Simulation summary

a-In-Zn-O (cation ratio In:Zn = 5:1), In atom (bonded to 6 O; 3.92 Å from the defect) at an O vacancy (charge 0; the missing O was bonded to 2 In and 2 Zn; nearest metals In at 1.6 Å, Zn at 1.9 Å, In at 2.2 Å, Zn at 2.7 Å and In at 3.8 Å)
functional: r2SCAN meta-GGA
remark: not checked against measurements; a learned potential made the glass; it may ionize in a larger cell; with the core hole its sign may differ
initial-state In 1s binding-energy shift (relative to its element's mean in the defect-free film): -0.57 eV
initial-state In 1s binding-energy shift (relative to the same atom without the defect): 0.16 eV